La3Bi2Sb (Immm) | r²SCAN+rVV10 | mean Bader charge (La): 1.57 e | mean Bader charge (Bi): -1.54 e | mean Bader charge (Sb): -1.63 e